Computed values

La2O2Se (P-3m1); r2SCAN+D4; density: 6.25 g/cm³; energy above competing phases: -115 meV/atom